Calculated properties

1. VFe2Al (Fm-3m), +2% biaxial strain in the (110) plane: r²SCAN E(ε) − E(0) 13.43 meV atom⁻¹, average in-plane normal stress (+ tensile, − compressive) 9.188 GPa
2. Co3GeSi2Ti3 (P-62m), -1% uniaxial strain along [1-100]: MACE-MPA-0 (machine-learned potential) E(ε) − E(0) 0.681 meV atom⁻¹, applied uniaxial stress (σ > 0 for tension) -1.645 GPa
3. rutile F2Ni (P42/mnm), +3% biaxial strain in the (001) plane, other dimensions held: DFT-LDA (remark: doubtful) E(ε) − E(0) 15.85 meV atom⁻¹, average in-plane normal stress (+ tensile, − compressive) 7.718 GPa
4. RbS2Y (R-3m), -1% biaxial strain in the (11-20) plane: GGA-PBEsol E(ε) − E(0) 1.658 meV atom⁻¹, average in-plane normal stress (+ tensile, − compressive) -1.028 GPa
5. Al2GaIn3Sb6 (P-4m2), -2% biaxial strain in the (001) plane: MACE-MPA-0 (machine-learned potential) E(ε) − E(0) 4.606 meV atom⁻¹, average in-plane normal stress (+ tensile, − compressive) -1.138 GPa
6. MoTa (Cmmm), +2.4% shear strain between [100] and [010]: EAM (force field) E(ε) − E(0) 3.150 meV atom⁻¹, shear stress τ 2.530 GPa
7. Ge2Sb2Te5 (Cm), -1.2% uniaxial strain along [001]: GGA-PBEsol E(ε) − E(0) 1.066 meV atom⁻¹, applied uniaxial stress (σ > 0 for tension) -0.935 GPa
8. GaInN2 (P3m1), +2.4% uniaxial strain along [0001]: GGA-PBEsol E(ε) − E(0) 6.185 meV atom⁻¹, applied uniaxial stress (σ > 0 for tension) 6.370 GPa